Computed values

With GGA-PBEsol, we obtain for Li4NaRb3O4 (space group Pm) an average distance d_avg from Rb to the 18 nearest atoms of 3.257 Å and an average distance d_avg from Na to the 18 nearest atoms of 3.204 Å.